First-principles data

| compound | case | functional | remark | result |
|---|---|---|---|---|
| amorphous SiO2 (low density) | one CH4 molecule, guest at the saddle point in one glass model's migration bottleneck, inside a ring with 9 Si and 9 O members, centred 2.62 Å from the nearest atom before gas insertion, tightest contact H to O 2.24 Å | r2SCAN+rVV10 | the glass is a bond-switching model | highest harmonic eigenfrequency of the guest with the glass immobilised 3210 cm-1; ω_harm of the guest (2nd highest mode, fixed host) 3170 cm-1; 3rd highest guest harmonic frequency in the frozen-host approximation 3130 cm-1; 4th highest harmonic vibrational wavenumber of the guest in the rigid glass 3030 cm-1; 5th highest harmonic vibrational wavenumber of the guest in the rigid glass 1550 cm-1; 6th highest harmonic vibrational wavenumber of the guest in the rigid glass 1540 cm-1 |
| amorphous phase of Al2SiO5 | one H2O molecule, TS geometry, bottleneck site of one supercell, within a ring formed by 6 Al, 3 Si and 9 O atoms, centred 1.45 Å from the closest atom of the undistorted network, shortest contact H···O = 1.65 Å | r2SCAN+rVV10 | a learned potential made the glass; bonds of the glass change; for the intact gas, which may also react with the glass; one of the path's saddles is unconfirmed, so the barrier may be too low; a lower path may be missing | highest harmonic eigenfrequency of the guest with the glass immobilised 3280 cm-1; ω_harm of the guest (2nd highest mode, fixed host) 3160 cm-1; 3rd highest guest harmonic frequency in the frozen-host approximation 1620 cm-1; 4th highest harmonic vibrational wavenumber of the guest in the rigid glass 950 cm-1; 5th highest harmonic vibrational wavenumber of the guest in the rigid glass 840 cm-1; 6th highest harmonic vibrational wavenumber of the guest in the rigid glass 630 cm-1 |
| hydrogenated amorphous SiCN with 21 atomic percent hydrogen (simulated as Si46N32C26H28) | one CH4 molecule, at rest in the lowest-energy site of one cell, centered 2.46 Å from the nearest atom of the pristine glass, shortest H–H contact 2.21 Å | r2SCAN+rVV10 | the glass is a bond-switching model; for the intact gas, which may also react with the glass | highest harmonic eigenfrequency of the guest with the glass immobilised 3130 cm-1; ω_harm of the guest (2nd highest mode, fixed host) 3120 cm-1; 3rd highest guest harmonic frequency in the frozen-host approximation 3100 cm-1; 4th highest harmonic vibrational wavenumber of the guest in the rigid glass 2980 cm-1; 5th highest harmonic vibrational wavenumber of the guest in the rigid glass 1550 cm-1; 6th highest harmonic vibrational wavenumber of the guest in the rigid glass 1540 cm-1 |
| FSG (SiOF) with 7 at.% F (modeled as Si36F8O68) | one Cl2 molecule, at rest in the lowest-energy site of one cell, centered 2.72 Å from the nearest atom of the pristine glass, shortest contact Cl–O 2.97 Å | r2SCAN+rVV10 | the glass is a bond-switching model | highest harmonic eigenfrequency of the guest with the glass immobilised 540 cm-1; ω_harm of the guest (2nd highest mode, fixed host) 130 cm-1; 3rd highest guest harmonic frequency in the frozen-host approximation 80 cm-1; 4th highest harmonic vibrational wavenumber of the guest in the rigid glass 60 cm-1; 5th highest harmonic vibrational wavenumber of the guest in the rigid glass 60 cm-1; 6th highest harmonic vibrational wavenumber of the guest in the rigid glass 50 cm-1 |
| amorphous phase of Si4O5N2 | one CH4 molecule, at rest in the lowest-energy site of one cell, centered 2.84 Å from the nearest atom of the pristine glass, shortest contact H–O 2.54 Å | r2SCAN+rVV10 | a learned potential made the glass | 13th highest harmonic vibrational wavenumber of the guest in the rigid glass 180 cm-1; 14th highest harmonic vibrational wavenumber of the guest in the rigid glass 150 cm-1; 15th highest harmonic vibrational wavenumber of the guest in the rigid glass 100 cm-1 |
| Si32P4O74 model of phosphosilicate glass with one phosphorus atom per eight silicon atoms | one H2O molecule, at rest in the lowest-energy site of one cell, centered 2.42 Å from the nearest atom of the pristine glass, shortest contact H–O 1.67 Å | r2SCAN+rVV10 | the glass is a bond-switching model | 7th highest harmonic vibrational wavenumber of the guest in the rigid glass 270 cm-1; 8th highest harmonic vibrational wavenumber of the guest in the rigid glass 150 cm-1; 9th highest harmonic vibrational wavenumber of the guest in the rigid glass 120 cm-1 |
| organosilicate glass (SiCOH) with 25% of its bridges as Si-CH2-Si (Si32C16O48H32 model) | one N2 molecule, geometry: transition state, site: bottleneck of one cell, ring atoms: 8 Si, 2 C, 6 O, center to nearest atom of undisturbed glass: 1.65 Å, closest contact: N–H 2.45 Å | r2SCAN+rVV10 | the glass is a bond-switching model | highest harmonic eigenfrequency of the guest with the glass immobilised 2490 cm-1; ω_harm of the guest (2nd highest mode, fixed host) 250 cm-1; 3rd highest guest harmonic frequency in the frozen-host approximation 230 cm-1; 4th highest harmonic vibrational wavenumber of the guest in the rigid glass 120 cm-1; 5th highest harmonic vibrational wavenumber of the guest in the rigid glass 100 cm-1 |
| a-C:H network whose H atomic fraction is 36% (represented by C96H54) | one NH3 molecule, at rest in the lowest-energy site of one cell, centered 2.57 Å from the nearest atom of the pristine glass, shortest H–H contact 2.25 Å | r2SCAN+rVV10 | the glass is a bond-switching model; for the intact gas, which may also react with the glass | highest harmonic eigenfrequency of the guest with the glass immobilised 3530 cm-1; ω_harm of the guest (2nd highest mode, fixed host) 3510 cm-1; 3rd highest guest harmonic frequency in the frozen-host approximation 3410 cm-1; 4th highest harmonic vibrational wavenumber of the guest in the rigid glass 1640 cm-1; 5th highest harmonic vibrational wavenumber of the guest in the rigid glass 1630 cm-1; 6th highest harmonic vibrational wavenumber of the guest in the rigid glass 1080 cm-1 |
| a-SiO2 (1 OH per 6 Si, Si36O75H6 supercell) | one H2O molecule, guest at the saddle point in one glass model's migration bottleneck, inside a ring with 12 Si and 12 O members, centred 2.13 Å from the nearest atom before gas insertion, tightest contact H to O 1.93 Å | r2SCAN+rVV10 | the glass is a bond-switching model; a lower path may be missing | highest harmonic eigenfrequency of the guest with the glass immobilised 3790 cm-1; ω_harm of the guest (2nd highest mode, fixed host) 3700 cm-1; 3rd highest guest harmonic frequency in the frozen-host approximation 1610 cm-1; 4th highest harmonic vibrational wavenumber of the guest in the rigid glass 550 cm-1; 5th highest harmonic vibrational wavenumber of the guest in the rigid glass 520 cm-1; 6th highest harmonic vibrational wavenumber of the guest in the rigid glass 420 cm-1 |
| amorphous Sc2O3 | one H2O molecule, at one cell's lowest site, centred 1.58 Å from the nearest atom of the undisturbed glass, closest contact H to O 1.40 Å, at rest | r2SCAN+rVV10 | a learned potential made the glass; bonds of the glass change; for the intact gas, which may also react with the glass | 7th highest harmonic vibrational wavenumber of the guest in the rigid glass 470 cm-1; 8th highest harmonic vibrational wavenumber of the guest in the rigid glass 450 cm-1; 9th highest harmonic vibrational wavenumber of the guest in the rigid glass 240 cm-1 |
| sp²-hybridized amorphous BN | one Ar atom, at rest in the lowest-energy site of one cell, centered 2.79 Å from the nearest atom of the pristine glass, shortest contact Ar–N 2.97 Å | r2SCAN+rVV10 | the glass is a bond-switching model | highest harmonic eigenfrequency of the guest with the glass immobilised 170 cm-1; ω_harm of the guest (2nd highest mode, fixed host) 120 cm-1; 3rd highest guest harmonic frequency in the frozen-host approximation 90 cm-1 |
| organosilicate glass (SiCOH) in porous form (methyl:Si = 2:3, cell formula Si27C18O45H54) | one HF molecule, at rest in the lowest-energy site of one cell, centered 2.67 Å from the nearest atom of the pristine glass, shortest contact H–O 1.63 Å | r2SCAN+rVV10 | the glass is a bond-switching model | highest harmonic eigenfrequency of the guest with the glass immobilised 3390 cm-1; ω_harm of the guest (2nd highest mode, fixed host) 860 cm-1; 3rd highest guest harmonic frequency in the frozen-host approximation 720 cm-1; 4th highest harmonic vibrational wavenumber of the guest in the rigid glass 190 cm-1; 5th highest harmonic vibrational wavenumber of the guest in the rigid glass 70 cm-1; 6th highest harmonic vibrational wavenumber of the guest in the rigid glass 40 cm-1 |
| hydrogenated amorphous silicon (a-Si:H) containing 10% hydrogen (H12Si108 supercell) | one HF molecule, at one cell's bottleneck, in a ring of 11 Si atoms, centred 1.46 Å from the nearest atom of the undisturbed glass, closest contact H to H 1.22 Å, at the transition state | r2SCAN+rVV10 | a learned potential made the glass; for the intact gas, which may also react with the glass; a lower path may be missing | highest harmonic eigenfrequency of the guest with the glass immobilised 2650 cm-1; ω_harm of the guest (2nd highest mode, fixed host) 890 cm-1; 3rd highest guest harmonic frequency in the frozen-host approximation 610 cm-1; 4th highest harmonic vibrational wavenumber of the guest in the rigid glass 350 cm-1; 5th highest harmonic vibrational wavenumber of the guest in the rigid glass 170 cm-1 |
| amorphous HfSiO4 | one triplet O2 molecule, at one cell's lowest site, centred 2.68 Å from the nearest atom of the undisturbed glass, closest contact O to O 2.68 Å, at rest | r2SCAN+rVV10 | a learned potential made the glass; the search can miss sites where the gas takes an electron or reacts | highest harmonic eigenfrequency of the guest with the glass immobilised 1630 cm-1; ω_harm of the guest (2nd highest mode, fixed host) 190 cm-1; 3rd highest guest harmonic frequency in the frozen-host approximation 170 cm-1; 4th highest harmonic vibrational wavenumber of the guest in the rigid glass 120 cm-1; 5th highest harmonic vibrational wavenumber of the guest in the rigid glass 90 cm-1; 6th highest harmonic vibrational wavenumber of the guest in the rigid glass 90 cm-1 |
| hydrogenated amorphous silicon carbide (SiC:H) with 42% H (modelled as Si40C44H60) | one H2O molecule, at one cell's lowest site, centred 2.45 Å from the nearest atom of the undisturbed glass, closest contact H to H 1.74 Å, at rest | r2SCAN+rVV10 | the glass is a bond-switching model | highest harmonic eigenfrequency of the guest with the glass immobilised 3770 cm-1; ω_harm of the guest (2nd highest mode, fixed host) 3630 cm-1; 3rd highest guest harmonic frequency in the frozen-host approximation 1580 cm-1; 4th highest harmonic vibrational wavenumber of the guest in the rigid glass 480 cm-1; 5th highest harmonic vibrational wavenumber of the guest in the rigid glass 350 cm-1; 6th highest harmonic vibrational wavenumber of the guest in the rigid glass 280 cm-1 |
| BPSG with an atomic ratio B:P:Si = 3:2:14 (modeled as Si28B6P4O75) | one CO2 molecule, at one cell's bottleneck, in a ring of 5 Si, 1 B, 1 P and 7 O atoms, centred 2.19 Å from the nearest atom of the undisturbed glass, closest contact O to B 2.41 Å, at the transition state | r2SCAN+rVV10 | the glass is a bond-switching model | highest harmonic eigenfrequency of the guest with the glass immobilised 2410 cm-1; ω_harm of the guest (2nd highest mode, fixed host) 1350 cm-1; 3rd highest guest harmonic frequency in the frozen-host approximation 630 cm-1; 4th highest harmonic vibrational wavenumber of the guest in the rigid glass 630 cm-1; 5th highest harmonic vibrational wavenumber of the guest in the rigid glass 260 cm-1; 6th highest harmonic vibrational wavenumber of the guest in the rigid glass 190 cm-1 |
| amorphous SiOCN (hydrogen content 11 at.%, cell composition Si40O40N18C10H14) | one He atom, at rest in the lowest-energy site of one cell, centered 2.69 Å from the nearest atom of the pristine glass, shortest contact He–H 2.69 Å | r2SCAN+rVV10 | the glass is a bond-switching model | highest harmonic eigenfrequency of the guest with the glass immobilised 90 cm-1; ω_harm of the guest (2nd highest mode, fixed host) 80 cm-1 |
| amorphous phase of Si2N2O | one triplet O2 molecule, transition-state structure in one cell's limiting constriction, whose centre lies 1.54 Å from the nearest atom of the undistorted network, shortest contact 2.22 Å from guest O to host N | r2SCAN+rVV10 | a learned potential made the glass; the search can miss sites where the gas takes an electron or reacts; for the intact gas, which may also react with the glass; the gas reacts beyond the saddle | highest harmonic eigenfrequency of the guest with the glass immobilised 1380 cm-1; ω_harm of the guest (2nd highest mode, fixed host) 460 cm-1; 3rd highest guest harmonic frequency in the frozen-host approximation 400 cm-1; 4th highest harmonic vibrational wavenumber of the guest in the rigid glass 240 cm-1; 5th highest harmonic vibrational wavenumber of the guest in the rigid glass 180 cm-1 |
| organosilicate glass (SiCOH) with CH3/Si = 1/3 (Si30C10O55H30 model) | one Kr atom, at rest in the lowest-energy site of one cell, centered 3.23 Å from the nearest atom of the pristine glass, shortest contact Kr–H 3.25 Å | r2SCAN+rVV10 | the glass is a bond-switching model | highest harmonic eigenfrequency of the guest with the glass immobilised 40 cm-1; ω_harm of the guest (2nd highest mode, fixed host) 30 cm-1; 3rd highest guest harmonic frequency in the frozen-host approximation 30 cm-1 |
| amorphous Al2O3 | one H2 molecule, at one cell's lowest site, centred 2.08 Å from the nearest atom of the undisturbed glass, closest contact H to O 2.00 Å, at rest | r2SCAN+rVV10 | a learned potential made the glass | highest harmonic eigenfrequency of the guest with the glass immobilised 4110 cm-1; ω_harm of the guest (2nd highest mode, fixed host) 960 cm-1; 3rd highest guest harmonic frequency in the frozen-host approximation 780 cm-1; 4th highest harmonic vibrational wavenumber of the guest in the rigid glass 620 cm-1; 5th highest harmonic vibrational wavenumber of the guest in the rigid glass 510 cm-1; 6th highest harmonic vibrational wavenumber of the guest in the rigid glass 430 cm-1 |
| a-SiN:H with 20 at.% H (Si44N62H26 model) | one H2O molecule, at rest in the lowest-energy site of one cell, centered 2.06 Å from the nearest atom of the pristine glass, shortest H–H contact 1.69 Å | r2SCAN+rVV10 | the glass is a bond-switching model; for the intact gas, which may also react with the glass | 7th highest harmonic vibrational wavenumber of the guest in the rigid glass 270 cm-1; 8th highest harmonic vibrational wavenumber of the guest in the rigid glass 210 cm-1; 9th highest harmonic vibrational wavenumber of the guest in the rigid glass 150 cm-1 |
| hydrogenated amorphous SiCN with 39 atomic percent hydrogen (simulated as Si36N22C28H54) | one CH4 molecule, at rest in the lowest-energy site of one cell, centered 2.33 Å from the nearest atom of the pristine glass, shortest H–H contact 2.15 Å | r2SCAN+rVV10 | the glass is a bond-switching model | highest harmonic eigenfrequency of the guest with the glass immobilised 3130 cm-1; ω_harm of the guest (2nd highest mode, fixed host) 3130 cm-1; 3rd highest guest harmonic frequency in the frozen-host approximation 3120 cm-1; 4th highest harmonic vibrational wavenumber of the guest in the rigid glass 3000 cm-1; 5th highest harmonic vibrational wavenumber of the guest in the rigid glass 1550 cm-1; 6th highest harmonic vibrational wavenumber of the guest in the rigid glass 1540 cm-1 |